Task: estimate the r2SCAN on r2SCAN+rVV10 geometries result for an isolated slab with 6 metal-atom layers built from bulk P21/c ZrO$_2$ in the ($\bar{1}$11) orientation (bare slab, 2 Dy_Zr + 1 V_O per 44 Å² cell, Dy in the middle layers) (remark: not checked against measurements).
Answer: ΔE$_{sol}$ per Dy, C-type Dy$_2$O$_3$ → m-ZrO$_2$ 0.694 eV per Dy and magnitude of the doping-induced change in the vacuum-level step 0.38 eV